{"formula": "HfW3Cl10", "sg": "No. 148", "xc": "r2SCAN+rVV10", "D_calc [g/cc]": 4.51, "decomposition energy (negative if stable) [meV/atom]": 27, "atomisation energy per atom [eV per atom]": 4.55}
{"formula": "NaBaHfSbO6", "sg": "No. 131", "xc": "HSE06", "ΔH_f [eV per atom]": -2.53}
{"formula": "TiTa3S6", "sg": "No. 51", "xc": "r2SCAN+rVV10", "remark": "the magnetic order is undecided", "maximum local magnetic moment [μ_B]": 0.83, "magnetisation μ_0M [T]": 0.00, "Fermi-level spin polarization magnitude [%]": 0.00, "E(lowest non-FM order) − E(FM) [meV per magnetic atom]": -2}
{"formula": "K5Mo4SbO16", "sg": "P-1", "case": "neutral O vacancy", "xc": "r²SCAN", "change in total supercell magnetisation on introducing a vacancy [μ_B]": 0.00}
{"formula": "Be2Ga2Al4O11", "sg": "C2/c", "xc": "PBEsol", "calculated E_gap [eV]": 4.50}
{"formula": "PrLuO2I2", "sg": "No. 99", "xc": "r²SCAN", "shear modulus μ [GPa]": 18, "Young's modulus (Y) [GPa]": 44}
{"formula": "Ba12In3O4", "sg": "Im-3", "case": "(110) surface", "xc": "r²SCAN", "remark": "on the first side of (110), next to Ba", "E_TS for H2 dissociation in r2SCAN [eV]": -0.06}
{"formula": "YAu3Zn2", "sg": "Cmmm", "xc": "r²SCAN", "volume per atom [Å3/atom]": 18.6}